A Zn atom (bonded to 4 O at 1.91 to 2.09 Å) (the lower in coupling of 2 such) in amorphous Ga-Zn oxide (Ga:Zn = 2:1) (defect-free, quenched sample 3) was studied in HSE06 on r2SCAN geometries (remark: such values missed their lab check; a learned potential made the glass), where its ⁶⁷Zn NQCC (C_Q) equals -25.7 MHz.

A Zn atom (bonded to 4 O at 1.94 to 2.05 Å) in Ga-Zn-O in the amorphous phase (Ga:Zn at. ratio 1:2) (quenched sample no. 6, free of defects) was studied in HSE06 on r2SCAN geometries (remark: such values missed their lab check; a learned potential made the glass), where its ⁶⁷Zn NQCC (C_Q) equals 20.5 MHz.

A Zn atom (bonded to 4 O; 3.87 Å from the defect) at an O vacancy holding two H (charge 0; as two H on metals; the missing O was bonded to 2 In and 2 Zn; nearest metals In at 2.0 Å, Zn at 2.1 Å, Zn at 2.2 Å, In at 2.9 Å and Ga at 3.1 Å) in amorphous In-Ga-Zn oxide (In:Ga:Zn = 1:1:4) was studied in LAK on r2SCAN geometries (remark: such values missed their lab check; a learned potential made the glass), where its ⁶⁷Zn NQCC (C_Q) equals 30.6 MHz.

A Zn atom (bonded to 4 O; 3.90 Å from the defect) at an O vacancy with one H 2.9 Å away (charge -1; as H on metal; the missing O was bonded to 1 Ga and 3 Zn; the metals nearest to the vacant site are Zn at 1.7 Å, Ga at 1.7 Å, Zn at 1.7 Å, Zn at 2.6 Å and Zn at 2.9 Å) in a-In–Ga–Zn–O with cation ratio In:Ga:Zn = 1:3:6 was studied in DFT (r2SCAN) (remark: such values missed their lab check; a learned potential made the glass; metals trap two of the electrons, and in HSE06 such forms are almost never as stable as charge +1; the sign means little, as η is near 1), where its ⁶⁷Zn NQCC (C_Q) equals 17.9 MHz and its EFG tensor asymmetry equals 0.91.

Within LAK on r2SCAN geometries, a Zn atom (with a share of the trapped electrons; neighbours O at 1.96 and 2.06 Å; nearest metal Zn at 2.51 Å; 1.87 Å from the defect) at an O vacancy with one H 2.1 Å away (charge -1; as H on metal; the missing O was bonded to 1 In and 3 Zn; the metals nearest to the vacant site are Zn at 1.6 Å, Zn at 1.9 Å, In at 2.0 Å, Zn at 2.7 Å and Zn at 3.3 Å) in amorphous In-Ga-Zn oxide (In:Ga:Zn = 3:1:1) (remark: such values missed their lab check; a learned potential made the glass; it may ionize in a larger cell; metals trap two of the electrons, and in HSE06 such forms are almost never as stable as charge +1) is found to have a ⁶⁷Zn NQCC (C_Q) of 38.0 MHz and an EFG tensor asymmetry of 0.57.

Within DFT (r2SCAN), a Zn atom (bonded to 4 O at 1.89 to 2.04 Å) in Ga-Zn-O in the amorphous phase (Ga:Zn at. ratio 1:1) (quenched sample no. 4, free of defects) (remark: such values missed their lab check; a learned potential made the glass) is found to have a ⁶⁷Zn NQCC (C_Q) of 13.5 MHz and an EFG tensor asymmetry of 0.45.

Within LAK on r2SCAN geometries, a Zn atom (bonded to 5 O; to 4 O without the defect; 3.95 Å from the defect) at an O vacancy holding two H (charge 0; as two H on metals; the missing O was bonded to 1 In and 3 Zn; nearest metals In at 2.0 Å, Zn at 2.1 Å, Zn at 2.1 Å, Zn at 2.3 Å and In at 3.3 Å) in In-Zn-O in the amorphous phase (In:Zn at. ratio 1:3) (remark: such values missed their lab check; a learned potential made the glass) is found to have a ⁶⁷Zn NQCC (C_Q) of -22.2 MHz.

A Zn atom (bonded to 3 O; to 4 O without the defect; 1.67 Å from the defect) at an O vacancy holding one H (charge -1; as H on metal; the missing O was bonded to 2 In and 2 Zn; nearest metals Zn at 1.7 Å, In at 1.8 Å, Zn at 2.0 Å, In at 2.4 Å and In at 3.5 Å) in a-In–Ga–Zn–O with cation ratio In:Ga:Zn = 2:1:3 was studied in DFT (r2SCAN) (remark: such values missed their lab check; a learned potential made the glass; it may ionize in a larger cell; metals trap two of the electrons, and in HSE06 such forms are almost never as stable as charge +1), where its ⁶⁷Zn NQCC (C_Q) equals -13.5 MHz and its EFG tensor asymmetry equals 0.62.

Within HSE06 on r2SCAN geometries, a Zn atom (bonded to 5 O; to 4 O without the defect; 3.44 Å from the defect) at an O vacancy holding one H (charge +1; as H on metal; the missing O was bonded to 3 In; nearest metals In at 1.7 Å, In at 2.0 Å, In at 3.3 Å, Zn at 3.5 Å and In at 3.6 Å) in In-Zn-O in the amorphous phase (In:Zn at. ratio 2:1) (remark: such values missed their lab check; a learned potential made the glass; includes a lasting rearrangement of the glass) is found to have a ⁶⁷Zn NQCC (C_Q) of -17.7 MHz.

Within HSE06 on r2SCAN geometries, a Zn atom (bonded to 4 O at 1.88 to 2.03 Å) in In-Zn-O in the amorphous phase (In:Zn at. ratio 1:5) (quenched sample no. 3, free of defects) (remark: such values missed their lab check; a learned potential made the glass) is found to have a ⁶⁷Zn NQCC (C_Q) of 34.3 MHz.

A Zn atom (bonded to 3 O; to 4 O without the defect; 1.59 Å from the defect) at an O vacancy with one H 2.9 Å away (charge -1; as H on metal; the missing O was bonded to 4 Zn; the metals nearest to the vacant site are Zn at 1.5 Å, Zn at 1.6 Å, Zn at 1.8 Å, Zn at 2.3 Å and Zn at 3.2 Å) in In-Zn-O in the amorphous phase (In:Zn at. ratio 1:2) was studied in DFT (r2SCAN) (remark: such values missed their lab check; a learned potential made the glass; it may ionize in a larger cell; metals trap two of the electrons, and in HSE06 such forms are almost never as stable as charge +1), where its ⁶⁷Zn NQCC (C_Q) equals -16.5 MHz and its EFG tensor asymmetry equals 0.21.

Within HSE06 on r2SCAN geometries, a Zn atom (bonded to 4 O at 1.92 to 2.10 Å) in a-In–Ga–Zn–O with cation ratio In:Ga:Zn = 5:1:6 (quenched sample no. 5, free of defects) (remark: such values missed their lab check; a learned potential made the glass) is found to have a ⁶⁷Zn NQCC (C_Q) of -25.8 MHz.